With HSE06 hybrid DFT, we obtain for Hf₆Si₂P (space group P31m, No. 157) a density of states within about 0.4 eV of the Fermi level of 0.243 states/eV per atom.

Calculations on the Ba(Cs) defect in TaCs₂Br₂I₄ (space group C2/m, No. 12) (1 in every 8 substituted) with WC yield a density of states within about 0.4 eV of the Fermi level of 0.777 states/eV per atom.